Calculated properties

With GFN1-xTB (tight binding), we obtain for ordered Sn0.25Ge0.125Si0.625 in Cm, no. 8 a G_H of 30.64 GPa and a VRH-averaged elastic modulus E of 77.00 GPa.
With PET-OMat-S (machine-learned potential), we obtain for CdHg5Te6 in Pm a G_H of 15.78 GPa, a VRH-averaged elastic modulus E of 41.02 GPa, a polycrystalline Poisson's ratio ν (Hill average) of 0.300, a v_L (polycrystal) of 2.798 km/s, a polycrystalline transverse sound velocity of 1.497 km/s and an elastic-constant Debye temperature T_D of 149.4 K.
With MACE-MPA-0 (machine-learned potential), we obtain for Au2Ag3In3 in Pmm2 a G_H of 8.34 GPa and a VRH-averaged elastic modulus E of 24.01 GPa.
With MACE-MPA-0+D3(BJ) (machine-learned potential), we obtain for AlScHf2O7 in C2, no. 5 a G_H of 72.02 GPa, a VRH-averaged elastic modulus E of 186.1 GPa, a polycrystalline Poisson's ratio ν (Hill average) of 0.292, a v_L (polycrystal) of 6.117 km/s, a polycrystalline transverse sound velocity of 3.315 km/s and an elastic-constant Debye temperature T_D of 475.1 K.
In experiments on Y2O3 (Ia-3), the shear modulus is 67 GPa and the Young's modulus is 173 GPa (polycrystal, 293 K). With PET-OMat-S+D3(BJ) (machine-learned potential), we obtain for A-type Y2O3 in P-3m1 a G_H of 47.40 GPa, a VRH-averaged elastic modulus E of 128.3 GPa, a single-crystal elastic constant C11 of 252.8 GPa, a single-crystal elastic constant C12 of 144.7 GPa, a single-crystal elastic constant C13 of 100.7 GPa and a single-crystal elastic constant C33 of 166.6 GPa.
With PET-OMat-S (machine-learned potential), we obtain for Mo2Al in I4/mmm a G_H of 75.26 GPa, a VRH-averaged elastic modulus E of 198.0 GPa, a single-crystal elastic constant C11 of 276.1 GPa, a single-crystal elastic constant C12 of 129.2 GPa, a single-crystal elastic constant C13 of 145.7 GPa and a single-crystal elastic constant C33 of 222.2 GPa.
With PET-OMAD-S (machine-learned potential), we obtain for MgLa6Si in P4/mmm, no. 123 a G_H of 13.42 GPa, a VRH-averaged elastic modulus E of 36.02 GPa, a single-crystal elastic constant C11 of 52.66 GPa, a single-crystal elastic constant C12 of 35.40 GPa, a single-crystal elastic constant C13 of 28.50 GPa and a single-crystal elastic constant C33 of 51.91 GPa.
Calculations on Li2AgTl in Fm-3m, no. 225 (cell parameters taken from Li2AgSn) with PET-OMat-S (machine-learned potential) yield a G_H of 15.64 GPa, a VRH-averaged elastic modulus E of 41.71 GPa, a single-crystal elastic constant C11 of 49.01 GPa, a single-crystal elastic constant C12 of 38.18 GPa, a single-crystal elastic constant C44 of 30.68 GPa and a polycrystalline Poisson's ratio ν (Hill average) of 0.334.
Calculations on CuAu-ordered In0.5Ga0.5P in P-4m2, no. 115 with SevenNet-0 (machine-learned potential) yield a G_H of 28.07 GPa, a VRH-averaged elastic modulus E of 73.69 GPa, a single-crystal elastic constant C11 of 104.9 GPa, a single-crystal elastic constant C12 of 40.79 GPa, a single-crystal elastic constant C13 of 49.90 GPa and a single-crystal elastic constant C33 of 99.65 GPa.
With PET-MAD-S 1.6 (machine-learned potential), we obtain for rock-salt InN a G_H of 105.9 GPa, a VRH-averaged elastic modulus E of 267.3 GPa, a ΔE relative to the WZ phase of 162.6 meV per atom, a polycrystalline Poisson's ratio ν (Hill average) of 0.262, a v_L (polycrystal) of 6.220 km/s and a polycrystalline transverse sound velocity of 3.531 km/s.
With SevenNet-0 (machine-learned potential), we obtain for PbSrHf2O6 in P4/mmm, no. 123 a G_H of 87.37 GPa, a VRH-averaged elastic modulus E of 223.2 GPa, a single-crystal elastic constant C11 of 323.9 GPa, a single-crystal elastic constant C12 of 89.49 GPa, a single-crystal elastic constant C13 of 88.98 GPa and a single-crystal elastic constant C33 of 322.8 GPa.
With SevenNet-l3i5 (machine-learned potential), we obtain for MgTiGeO5 in Amm2 a G_H of 67.05 GPa, a VRH-averaged elastic modulus E of 176.3 GPa, a polycrystalline Poisson's ratio ν (Hill average) of 0.315, a v_L (polycrystal) of 7.787 km/s, a polycrystalline transverse sound velocity of 4.049 km/s and an elastic-constant Debye temperature T_D of 599.2 K.